Simulation summary

crystal, case, theory, remark, IIR per cell (E ⊥ surface) [km/mol]
a-InGaZnO4 with 6.9 surface OH sites per nm², "band of the O-H stretch of OH bonded to Ga and Ti (one mode per cell) at the reacting site after the step O-H* + TiCl4 → O-TiCl3* + HCl, cell area 1.2 nm²", DFT-PBEsol, "not checked against measurements; one small patch, and a learned potential made the glass; the product may have lower forms", 19
hydroxylated (101) face of α-cristobalite SiO2 with 4.9 OH nm⁻² present as single silanols, "band of the torsion of OH bonded to Si (one mode per cell) at the reacting site before the step O-HfCl(OH)2* + H2O → O-Hf(OH)3* + HCl (earlier: HfCl4 binds at O-H and loses Cl as HCl, then H2O replaces the grafted group's Cl with OH, releasing HCl (twice)), cell area 1.6 nm²", r2SCAN+rVV10, not checked against measurements, 15
clean Si0.75Ge0.25(001)-2×1, "band of the Si-H stretch of SiH bonded to Ge and two Si (one mode per cell) at the reacting site after the step GeH4(g) → GeH3* + H* (at the two atoms of one dimer (bare Si and bare Si)), 2.4 nm² cell", DFT-PBEsol, not checked against measurements; the product may have lower forms, 15
otherwise H-terminated Si(110), "band of the bend of SiH bonded to three Si (8 modes per cell) at the reacting site after the step GaCl3(g) → GaCl2* + Cl* (at two bonded surface atoms (bare Si and bare Si)), cell area 1.3 nm²", rev-vdW-DF2, not checked against measurements; the product may have lower forms, 3.8